DFT results

HSE06 gives ferberite (iron(II) tungstate) (geometry optimized at the r²SCAN+U level) a calculated least direct gap of 2.24 eV.